r2SCAN+U gives AuCrF5 [C2/c] a formation energy of -2.13 eV/atom. r2SCAN predicts that low quartz (SiO₂) has a calculated band gap of 6.60 eV. In the lab, SiO2 (P3221) shows a band gap of 8.9 eV (hexagonal, direct). r2SCAN+rVV10 predicts that LaAuO₂(SeO₄) [P1̄] has a formation energy of -1.49 eV/atom. r2SCAN+rVV10 predicts that Na₅NiS₄ [I4̄2m] has a formation energy of -0.82 eV/atom. PBE predicts that KAsO₂ [Pbcm] has a density of 3.08 g/cm³, an energy above competing phases of -46 meV/atom and a cohesive energy of 4.06 eV/atom. r2SCAN gives EuCu₄P₃ [P4/mmm] a shear modulus of 57 GPa and a Young's modulus of 146 GPa. r2SCAN gives Ta4V5Cr3 [P-6m2] a bulk modulus of 227 GPa. r2SCAN+rVV10 predicts that LiGeCl₃ [P2₁3] has a volume of 23.2 Å³/atom.